amorphous mixed oxide of indium, gallium and zinc in the atomic proportions 1:3:6, O atom (neighbours Ga at 1.80 Å (which has 4 O), Zn at 1.89 Å (4 O), Zn at 1.95 Å (4 O)), defect-free quenched configuration #8 / LAK ΔSCF on r²SCAN geometries (remark: not checked against measurements; a learned potential made the glass) / core-level O 1s binding-energy shift (relative to its element's mean in the defect-free film) -0.35 eV
wurtzite AlN (space group P63mc), Ga on Al's site next to Ge on Al's site, charge -1, atom: N with 2 Al at 1.85 to 1.87 Å, 1 Ga at 1.94 Å and 1 Ge at 2.01 Å, 1.9 Å from the defect / HSE06 ΔSCF on r²SCAN geometries (remark: such values missed their lab check) / core-level N 1s binding-energy shift (relative to the perfect crystal) -0.60 eV
F atom migration along the coincidence-matched Cu(111)/TiN(111) heterointerface with N-terminated TiN, 4:3 surface unit cells, twist angle 30°, in-plane strain in TiN of -2.4% and -2.4% / PBEsol (remark: the same calculation in r2SCAN missed its lab check; an idealized interface) / migration barrier of the pair of substitutional F and a vacancy on Cu sites (along [-101]) 0.66 eV / migration barrier of the pair of substitutional F and a vacancy on Cu sites (along [1-21]) 0.66 eV
clean h-La2O3(0001) surface, ordered monolayer of the phosphonic acid C18H39O3P (R-PO(OH)2 → RPO3H* + H*, R = octadecyl, H* on a surface anion), grafting density 3.74 molecules/nm², 2 per simulation cell / BEEF-vdW on rev-vdW-DF2 geometries (remark: not checked against measurements; protons moved, so the layer isn't quite the equation's product; includes a rearrangement of the surface) / reaction energy per molecule (from the uncoated surface and the gas, negative if favourable) -3.97 eV
cyclic CH2CH2CHCHCH adsorbed on the Rh(100) surface / rev-vdW-DF2 / net Bader charge on the adsorbate -0.04 e / work function change on adsorption (one adsorbate per 1.16 nm²) -0.86 eV / highest harmonic wavenumber of the adsorbate 3061 cm-1
diamond cubic Si (space group Fd-3m), N on Si's site next to interstitial O, net spin 1 μB at charge 0 and 0 μB at charge -1 / r2SCAN (remark: this method missed its lab check) / transition level above valence band (0/-1) 0.73 eV / transition level below conduction band (0/-1) 0.05 eV
hydroxylated monoclinic HfO2(-111) surface carrying 2.3 terminal and 2.3 bridging OH per nm², modified by Cl substitution of OH at 3.1 per nm², recoil ejection of Hf from the surface, kick along the outward normal to the Hf atom, which has 5 Hf-O and 2 Hf-Cl bonds to the surface and lies 1.83 Å below the highest atom, 1.31 nm² cell at 0 K, one trajectory after a recoil of 20.13 eV, the departing fragment being the kicked atoms with any ligands that hung on them, less any that have broken away / r²SCAN molecular dynamics / force pulling the departing fragment back (at 167.8 fs) -3.05 eV/Å / force pulling the departing fragment back (at 215.8 fs) 0.28 eV/Å / force pulling the departing fragment back (at 253.3 fs) 2.33 eV/Å / force pulling the departing fragment back (at 292.3 fs) 2.95 eV/Å
first transition state in the aqueous oxidation of the Ge-Si bond of Ge(OSiH3)2(SiH3)-SiH3 (a cluster model of SiGe under its native oxide) by H2O2, 3 further explicit waters, etchant at 1 mol/L, multistep oxidation; at this point: Si-O forms and 2 H transfers / ωB97M-V/SMD//B3LYP-D4 / Ge-Si Wiberg bond order (bond to the leaving group) 0.86 / intrinsic atomic orbital charge on the central Ge 0.79 e / intrinsic atomic orbital charge on the leaving Si 0.57 e
amorphous In-Ga oxide (In:Ga = 1:2), In atom (bonded to 6 O at 2.05 to 2.26 Å), defect-free, quenched sample 3 / LAK on r²SCAN geometries (remark: such values missed their lab check, which had only other elements; a learned potential made the glass) / quadrupole coupling C_Q of ¹¹⁵In -191 MHz
germanium dangling bond with two Ge neighbors and one O neighbor, near the interface between Ge(001) and GeO2, 0.9 Å into the Ge from interface 1, total charge 0, reaction: Ge• + NH3 → Ge-NH2 + H / LC-ωPBE + transition-state theory with a kT/h prefactor (remark: one path at one site in one model; the dangling bond's spin starts on another atom; the bonds that change differ from those named; the released atom ends up bonded, not free; not checked against measurements) / log10 of the zero-point-corrected forward rate per second (at 125 °C) -7.9 / log10 of the zero-point-corrected forward rate per second (at 400 °C) 0.9 / log10 of the zero-point-corrected reverse rate per second (at 125 °C) 5.8 / log10 of the zero-point-corrected reverse rate per second (at 400 °C) 8.9
Pca2₁ Hf0.5Zr0.5O2 with 3.12% Be on cation sites, compensated by vacancies on 1.56% of O sites, Zr16Hf15BeO63 SQS supercell, one configuration, matched to the polar phase's (111) plane at -2% biaxial strain, own lowest-energy orientation / r²SCAN+rVV10 / volume per cation site 32.79 Å³ / mean in-plane stress (positive if tensile) -6.6 GPa
amorphous Ga2O3, O atom (neighbours Ga at 1.84 Å (which has 4 O), Ga at 1.87 Å (5 O), Ga at 2.06 Å (5 O)), defect-free, quenched sample 7, 1 eV broadening, energy scale calibrated to ZnO's measured peak / r²SCAN with a full core hole (remark: not checked against measurements; a learned potential made the glass) / peak cross-section of the O K-edge absorption (1st of 3 peaks) 0.85 Mb / peak cross-section of the O K-edge absorption (2nd of 3 peaks) 1.04 Mb / peak cross-section of the O K-edge absorption (3rd of 3 peaks) 1.02 Mb
a single Ag adatom on Os(0001) / r²SCAN+rVV10 / distance to the nearest Os atom (at its lowest site) 2.75 Å / height above the clean surface's outermost atom (at its lowest site) 2.24 Å / Bader charge (at its lowest site) 0.13 e / magnitude of its Hirshfeld spin moment (at its lowest site) 0.00 μB / energy in the hcp hollow less that in the fcc hollow 0.002 eV
Cl in place of Si at the coincidence-lattice heterointerface of C54 TiSi2(001) and N-terminated TiN(111), area per solute 1.38 nm², commensurate at 7:19 surface cells, twist angle of 4.2°, in-plane strains of -3.1% and -3.6% in TiN, lattice axes labelled a < b < c / PBEsol (remark: not checked against measurements; an idealized interface, with no sites tried inside the TiN; may depend strongly on the coverage) / segregation energy from a substitutional site in bulk TiSi2 (negative if bound) (most stable site) -1.62 eV
vacuum-separated HfO2 (-111) slab containing 6 cation layers and constructed from the monoclinic structure (space group P21/c), clean surfaces, 2 Gd substituting for Hf and 1 O vacancy per 44 Å² cell, dopants in the subsurface (second) cation layer / r²SCAN+rVV10 (remark: not checked against measurements; includes a move of the O vacancy to the surface) / shortest distance from Gd to O vacancy 4.56 Å
ordered Hf0.5Zr0.5O2 (space group Pc), N_O-W_Hf, polar orthorhombic phase, Hf and Zr in alternate (001) planes, charge 0, at a 3-fold site of O, C1 symmetry, atom: the defect's N, with 1 W, 1 Hf, 1 Zr and 3 O as neighbours / r2SCAN / single-atom (Einstein) wavenumber (stiffest axis, with all other atoms held) 918 cm-1 / single-atom (Einstein) wavenumber (middle axis, with all other atoms held) 433 cm-1 / single-atom (Einstein) wavenumber (softest axis, with all other atoms held) 342 cm-1